Computed values

rev-vdW-DF2 predicts that an ordered monolayer of the amine C8H19N (R-NH2 → RNH2*, R = octyl) on uncovered (110) surface of SnO2 with the rutile structure (2.33 molecules/nm², 1 per cell) (remark: this kind of calculation missed its lab check; sensitive to the slab's thickness; such tilts were far too large) has a tilt of the tails from the surface normal of 68 degrees.

rev-vdW-DF2 predicts that an ordered monolayer of the amine C10H6F17N (R-NH2 → RNH2*, R = 1H,1H,2H,2H-perfluorodecyl) on pristine Re(0001) (3.81 molecules/nm², 1 per cell) (remark: this kind of calculation missed its lab check; such tilts were far too large) has a tilt of the tails from the surface normal of 21 degrees.

rev-vdW-DF2 predicts that an ordered monolayer of the phosphonic acid C11H25O4P (R-PO(OH)2 → RPO3H* + ½ H2, R = 11-hydroxyundecyl) on pristine Al(111) (4.84 molecules/nm², 1 per cell) (remark: this kind of calculation missed its lab check; such tilts were far too large) has a tilt of the tails from the surface normal of 35 degrees.

rev-vdW-DF2 predicts that an ordered monolayer of the phosphonic acid C11H25O3P (R-PO(OH)2 → RPO3H* + ½ H2, R = undecyl) on bare NiAl(110) (4.33 molecules per nm², 1 per cell) (remark: this kind of calculation missed its lab check; such tilts were far too large) has a tilt of the tails from the surface normal of 37 degrees.